Calculated properties

otherwise H-covered Si(001)-2×1, band of the bend of GeH bonded to three Si (2 modes per cell) at the reacting site after the step Cl* + H* → HCl(g) (with one atom from each of two neighbouring top atoms that aren't dimerised (SiH-Cl and GeH-H); each site atom also has an outer H), 2.4 nm² cell
functional: DFT-PBEsol
remark: not checked against measurements; the product may have lower forms; rough, from few k-points
infrared intensity (per cell, summed over both in-plane directions): 430 km/mol

amorphous SiO2 with a surface OH density of 4.1 nm⁻², band of the bend of OH bonded to Si (mixed with the Si-O stretch of OH bonded to Si; the higher in wavenumber of 2 such; 2 modes per cell) at the reacting site before the step O-H* + O-MoCl4* → (O)2MoCl3* + HCl (earlier: MoCl5 binds at O-H and loses Cl as HCl), lateral cell size 1.5 nm²
functional: DFT-PBEsol
remark: not checked against measurements; one small patch, and a learned potential made the glass
infrared intensity (per cell, field normal to the surface): 22 km/mol

clean β-Si3N4(0001) surface, band of the antisymmetric deformation of CH3 bonded to C (mixed with the antisymmetric deformation of CH3 bonded to N; scissor of CH2 bonded to C and N; 10 modes per cell) at the reacting site after the step Hf(NEtMe)4 → Hf(NEtMe)3* + NEtMe*, lateral cell size 1.5 nm²
functional: r2SCAN+rVV10
remark: not checked against measurements; the product may have lower forms
infrared intensity (per cell, field normal to the surface): 25 km/mol

surface-hydroxylated α-Al2O3(0001) with bridge-bonded OH at an areal density of 15.3 nm⁻², band of the bend of OH bonded to two Al and Hf (the 3rd highest in wavenumber of 3 such; 2 modes per cell) at the reacting site after the step O-H* + Hf(OMe)4 → O-Hf(OMe)3* + MeOH, lateral cell size 1.4 nm²
functional: rev-vdW-DF2
remark: not checked against measurements; the product may have lower forms; less sure, as it couples to atoms that were held
infrared intensity (per cell, field normal to the surface): 8.9 km/mol